Calculated properties

hafnon (HfO4Si), Si-Y pair (SiHf–YHf), charge -1, atom: Si with 5 O at 1.72 to 1.98 Å and 1 Si at 2.59 Å, part of the defect
functional: HSE06 ΔSCF on r2SCAN geometries
remark: such values missed their lab check; the frozen core may make Si's shifts 10 to 20% too large
Si 2p binding energy shift with respect to the pristine bulk: 2.27 eV

pseudomorphic Si0.5Ge0.5 on Si(001), Si atom (bonded to 2 Si at 2.33 to 2.36 Å and 2 Ge at 2.39 to 2.43 Å; 3.9 Å from the defect's centre; 4.9 Å into the Si0.5Ge0.5 from the interface) at a Si vacancy (charge -1; spin moment 1 μB; 7.7 Å into the Si0.5Ge0.5 from the interface) in a stack
functional: HSE06 ΔSCF
remark: atoms' shifts narrowly missed their lab check; one small model of the interface; the mean of any spin-split line; the frozen core made Si's shifts 12% too large in test molecules
defect-induced shift in the Si 2p binding energy of the same atom: -0.37 eV

Si4O5N2-on-silicon system with (001) substrate orientation, Si atom (bonded to 1 H at 1.47 Å, 2 O at 1.65 to 1.67 Å and 1 N at 1.78 Å; bonded to the added H; 2.5 Å into the amorphous Si4O5N2 from the interface) at an O vacancy with added H (charge -1; 2.1 Å into the amorphous Si4O5N2 from the interface) in a stack
functional: PBEsol ΔSCF on HSE06 geometries
remark: atoms' shifts narrowly missed their lab check; one small model of the interface; the frozen core made Si's shifts 12% too large in test molecules
defect-induced shift in the Si 2p binding energy of the same atom: -0.83 eV
initial-state part of the defect-induced Si 2p BE shift (same atom, with vs. without the defect): -0.72 eV
final-state contribution to the Si 2p core-level shift relative to the same atom without the defect: -0.11 eV

4H-SiC [P63mc], O on C's site next to S on C's site, 4H polytype, charge 0, on the C site with 4 Si at 1.89 Å and the C site with 4 Si at 1.88 to 1.90 Å, atom: Si with 1 O at 1.67 Å, 2 C at 1.88 to 1.91 Å, 2 Si at 2.32 to 2.62 Å and 1 S at 2.58 Å, 1.7 Å from the defect
functional: PBEsol ΔSCF on r2SCAN geometries
remark: such values missed their lab check; the frozen core may make Si's shifts 10 to 20% too large
Si 2p binding energy shift with respect to the corresponding site in the pristine bulk: -0.29 eV
ΔEB(Si 2p) relative to the perfect-crystal Si site average: -0.31 eV

Si2N2O on Si(001), Si atom (bonded to 1 H at 1.47 Å, 1 O at 1.66 Å and 2 N at 1.70 to 1.71 Å; 2.1 Å from the defect's centre; 3.5 Å into the amorphous Si2N2O from the interface) at an N vacancy (charge 0; spin moment 1 μB; 2.7 Å into the amorphous Si2N2O from the interface) in a stack
functional: HSE06 ΔSCF
remark: atoms' shifts narrowly missed their lab check; one small model of the interface; the mean of any spin-split line; atoms move off their sites; the frozen core made Si's shifts 12% too large in test molecules
defect-induced shift in the Si 2p binding energy of the same atom: 0.03 eV

SiO2/4H-SiC (polar faces), Si atom (bonded to 2 O at 1.59 to 1.67 Å, 1 C at 2.02 Å and 1 Si at 2.63 Å; 1.4 Å from the defect's centre; 1.5 Å into the amorphous SiO2 from the interface at the C face (000-1) of 4H-SiC) at an O vacancy (charge 0; 2.5 Å into the amorphous SiO2 from the interface at the C face (000-1) of 4H-SiC) in a stack
functional: PBEsol ΔSCF on HSE06 geometries
remark: atoms' shifts narrowly missed their lab check; one small model of the interface; the frozen core made Si's shifts 12% too large in test molecules; includes this model's interface dipole
ΔBE(Si 2p) vs. the interior average of defect-free 4H-SiC: 1.40 eV
initial-state Si 2p CLS vs. the mean line of the defect-free 4H-SiC interior: 0.98 eV
final-state shift ΔE_final(Si 2p) vs. the mean line inside defect-free 4H-SiC: 0.42 eV

Si, Pt-Zn pair (PtSi–ZnSi), charge 0, atom: Si with 1 Pt at 2.35 Å and 3 Si at 2.37 to 2.38 Å, 2.3 Å from the defect
functional: r2SCAN ΔSCF
remark: such values missed their lab check; one k-point can split like atoms by about 0.3 eV; the frozen core may make Si's shifts 10 to 20% too large; less sure, as charge may have moved towards the hole
Si 2p binding energy shift with respect to the pristine bulk: 0.22 eV
core-hole screening component of the silicon 2p XPS chemical shift vs. the defect-free crystal: -0.13 eV

SiO2 on Si(001), Si atom (bonded to 1 O at 1.69 Å and 3 Si at 2.35 to 2.36 Å; 1.7 Å from the defect's centre; 0.7 Å into the Si from the interface) at a regular Si-Si bond with added F (charge -1; 0.3 Å into the amorphous SiO2 from the interface) in a stack
functional: HSE06 ΔSCF
remark: atoms' shifts narrowly missed their lab check; one small model of the interface; the passivant doesn't stay bonded at the defect; the frozen core made Si's shifts 12% too large in test molecules
defect-induced shift in the Si 2p binding energy of the same atom: -0.43 eV

Al0.25Ga0.75N capped with Si3N4 on its polar surfaces, Si atom (bonded to 3 N at 1.74 to 1.82 Å and 1 Si at 2.44 Å; 1.8 Å from the defect's centre; 4.6 Å into the amorphous Si3N4 from the interface at the metal face (0001) of Al0.25Ga0.75N) at an N vacancy (charge +1; 5.3 Å into the amorphous Si3N4 from the interface at the N face (000-1) of Al0.25Ga0.75N) in a stack
functional: r2SCAN ΔSCF on HSE06 geometries
remark: atoms' shifts narrowly missed their lab check; one small model of the interface; includes a wider rearrangement of the stack; the frozen core made Si's shifts 12% too large in test molecules
defect-induced shift in the Si 2p binding energy of the same atom: -0.98 eV

SiO2 on Si0.75Ge0.25(110) biaxially strained to the Si lattice constant, Si atom (bonded to 4 O at 1.59 to 1.63 Å; bonded to the added O; 4.3 Å into the amorphous SiO2 from the interface) at a Si dangling bond (backed by three O) with added OH (charge 0; 4.5 Å into the amorphous SiO2 from the interface) in a stack
functional: r2SCAN ΔSCF on HSE06 geometries
remark: atoms' shifts narrowly missed their lab check; one small model of the interface; the frozen core made Si's shifts 12% too large in test molecules; includes this model's interface dipole
Si 2p binding energy minus its average over interior sites of the Si0.75Ge0.25 without the defect: 3.48 eV

Si(001)/SiO2/Hf0.5Zr0.5O2 stack, Si atom (bonded to 1 H at 1.72 Å and 4 Si at 2.33 to 2.52 Å; bonded to the added H; 7.4 Å into the Si from the Si/SiO2 interface at the channel's upper face) at interstitial H (charge -1; 7.4 Å into the Si from the Si/SiO2 interface at the channel's lower face) in a stack
functional: r2SCAN ΔSCF on HSE06 geometries
remark: atoms' shifts narrowly missed their lab check; one small model of the interface; the frozen core made Si's shifts 12% too large in test molecules
ΔEB(Si 2p) referenced to the mean EB inside the Si without the defect: -0.44 eV

lanthanum-doped HfO2/SiO2 on (001) silicon, Si atom (bonded to 1 F at 1.60 Å, 1 O at 1.64 Å and 2 Si at 2.33 Å; bonded to the added F; 0.6 Å into the Si from the Si/SiO2 interface at the channel's upper face) at a Si dangling bond (backed by two Si and one O) with added F (charge 0; 0.1 Å into the amorphous SiO2 from the Si/SiO2 interface at the channel's upper face) in a stack
functional: PBEsol ΔSCF on HSE06 geometries
remark: atoms' shifts narrowly missed their lab check; one small model of the interface; the frozen core made Si's shifts 12% too large in test molecules
defect-induced shift in the Si 2p binding energy of the same atom: 0.79 eV
initial-state part of the defect-induced Si 2p BE shift (same atom, with vs. without the defect): 0.64 eV
final-state contribution to the Si 2p core-level shift relative to the same atom without the defect: 0.15 eV

ordered Hf0.5Zr0.5O2 [Pc, no. 7], Mg-Si pair (MgHf–SiHf), polar orthorhombic phase, Hf and Zr in alternate (001) planes, charge -2, atom: Si with 4 O at 1.60 to 1.69 Å and 1 Zr at 2.92 Å, part of the defect
functional: PBEsol ΔSCF on r2SCAN geometries
remark: such values missed their lab check; the frozen core may make Si's shifts 10 to 20% too large
Si 2p binding energy minus that of silicon substituting for hafnium in charge state 0: -0.53 eV

SiO2 on Si3N4, Si atom (bonded to 3 N at 1.74 to 1.77 Å and 1 Se at 2.19 Å; bonded to the added Se; 6.0 Å into the amorphous Si3N4 from the other interface) at an N dangling bond (backed by two Si) with Se in place of the N (charge 0; 5.6 Å into the amorphous Si3N4 from the interface) in a stack
functional: r2SCAN ΔSCF on HSE06 geometries
remark: atoms' shifts narrowly missed their lab check; one small model of the interface; the frozen core made Si's shifts 12% too large in test molecules
Si 2p core-level shift with respect to the mean binding energy in the interior of a-Si3N4 without the defect: 0.12 eV

cubic O3Y2, Al-Si pair (AlY–SiY), charge +1, on the Y site with 6 O at 2.28 Å and the Y site with 6 O at 2.25 to 2.33 Å, atom: Si with 4 O at 1.66 to 1.69 Å, part of the defect
functional: HSE06 ΔSCF on r2SCAN geometries
remark: such values missed their lab check; the frozen core may make Si's shifts 10 to 20% too large
Si 2p binding energy minus that of silicon substituting for yttrium in charge state +1: -0.19 eV

monoclinic HfO2, Si-Si pair (SiHf–SiHf), charge -2, atom: Si with 3 O at 1.76 to 1.81 Å, part of the defect
functional: PBEsol ΔSCF on r2SCAN geometries
remark: such values missed their lab check; the frozen core may make Si's shifts 10 to 20% too large
Si 2p binding energy minus that of silicon substituting for hafnium in charge state 0: -2.80 eV

HfO2/SiO2 dielectric stack on the (001) surface of Si0.75Ge0.25 constrained in plane to the Si lattice constant, Si atom (bonded to 1 H at 1.47 Å, 2 Si at 2.34 to 2.35 Å and 1 Ge at 2.38 Å; bonded to the added H; 4.6 Å into the Si0.75Ge0.25 from the Si0.75Ge0.25/SiO2 interface at the channel's upper face) at a Si vacancy with added 4 H (charge 0; 3.0 Å into the Si0.75Ge0.25 from the Si0.75Ge0.25/SiO2 interface at the channel's upper face) in a stack
functional: HSE06 ΔSCF
remark: atoms' shifts narrowly missed their lab check; one small model of the interface; the alloy is an ordered stand-in; the frozen core made Si's shifts 12% too large in test molecules
defect-induced shift in the Si 2p binding energy of the same atom: -0.16 eV